Q: What does HISS give for Al_Si in the vicinity of the Si4O5N2/Si(001) interface (1.5 Å into the amorphous Si4O5N2 from interface 2, at a site bonded to 1 N + 3 O) (remark: one site in one model; shallow levels aren't counted)?
A: The Fermi-level-independent charge state within the band gap of Si is -1 e.

Q: What does TASK give for a Si dangling bond (backed by three Si, a centre of the Pb family) with Al in place of the Si near the interface of interface between SiO2 and Si(001) in model 3 (0.9 Å into the Si from interface 1) (remark: one site in one model; shallow levels aren't counted)?
A: The Fermi-level-independent charge state within the band gap of Si is 0.00 e.

Task: estimate the DFT-HSE06 result for a near-interface Si vacancy in HfSiO4/Si(001) (3.1 Å into the Si from interface 1, the upper (001) face of Si against HfSiO4) (remark: one site in one model; shallow levels aren't counted; includes a wider rearrangement of the stack; the defect moves or rebonds away from this site).
Answer: Fermi-level-independent charge state within the band gap of Si 0.00 e